{"formula": "reaction Mo((CH3)3CN)2(N(CH3)2)2(NH)* → Mo((CH3)3CN)2(N(CH3)2)(NH)* + N(CH3)2* on Mo/N-terminated β-Mo2N(001)", "xc": "RPBE//rev-vdW-DF2", "remark": "this method puts whole depositions too far uphill; the program warned about an electronic state", "surface reaction energy ΔE, each adsorbate in its own cell [eV]": -1.32}
{"formula": "lutetium monosilicide (LuSi)", "sg": "No. 63", "case": "silicon self-interstitial", "xc": "r2SCAN + defect scattering theory", "remark": "not checked against measurements", "average residual resistivity per at.% over crystal directions, dilute limit [μΩ cm per at.%]": 45.1, "dilute-limit defect resistivity per at.% for current along a [μΩ cm per at.%]": 72.2, "Δρ_0,b/c in the dilute limit [μΩ cm per at.%]": 51.6, "specific residual resistivity along the c axis (dilute limit) [μΩ cm per at.%]": 11.4}
{"formula": "regular Al-O bond near the interface of a-Al2O3 deposited on bixbyite In2O3(001)", "case": "2.8 Å into the amorphous Al2O3 from interface 1, total charge 0, reaction: Al-O + H2 → Al-H + H-O", "xc": "HSE06", "remark": "one path at one site in one model; the bonds that change differ from those named; not checked against measurements", "forward energy barrier [eV]": 0.87, "reverse barrier [eV]": 0.71, "total-energy change from initial to final state [eV]": 0.16}
{"formula": "InGaZnO4 (amorphous)", "case": "Zn atom (bonded to 4 O; 3.48 Å from the defect) at an O vacancy holding two H (charge 0; as two H on metals; the missing O was bonded to 2 In, 1 Ga and 1 Zn; nearest metals In at 2.1 Å, Zn at 2.2 Å, Ga at 2.3 Å, In at 2.6 Å and Zn at 3.0 Å)", "xc": "HSE06 on r2SCAN geometries", "remark": "such values missed their lab check; a learned potential made the glass", "C_Q(⁶⁷Zn) [MHz]": -17.2}
{"formula": "amorphous In-Ga-Zn oxide (In:Ga:Zn = 10:1:1)", "case": "O atom (bonded to 3 In and 1 Zn at 2.08 to 2.21 Å), defect-free, quenched sample 4", "xc": "HSE06 on r2SCAN geometries", "remark": "such values missed their lab check; a learned potential made the glass", "C_Q (e²qQ/h) of ¹⁷O [MHz]": 2.93}
{"formula": "Ta(NH2)Cl3* dissociation to Ta(NH2)Cl2* + Cl* over ε-TaN(10-11) with N termination", "xc": "r2SCAN+rVV10//rev-vdW-DF2", "remark": "this method puts whole depositions too far uphill", "surface reaction energy ΔE, each adsorbate in its own cell [eV]": -0.69}
{"formula": "cubic cadmium sulphide", "sg": "No. 216", "case": "substitutional carbon impurity at the cadmium site", "xc": "r2SCAN with HSE06 band edges", "remark": "such peaks were too low in GaN", "peak photon energy emitted if electron capture by the +2 charge state is radiative [eV]": 0.63}
{"formula": "tungsten disilicide (WSi2)", "sg": "No. 139", "case": "migration of a lattice Si atom into a neighboring V_Si site, hop length 2.58 Å, hop vector (0, 0, 0.33) in units of the lattice vectors a, b, c", "xc": "LAK + a wind-force scattering model", "remark": "the same calculation in r2SCAN missed its lab check; the scattering model may not suit this case; its sign is often wrong in transition metals", "electron-wind coefficient K = Z*_wind ρ for current along the jump (negative for a push along the electron flow) [μΩ cm]": 59}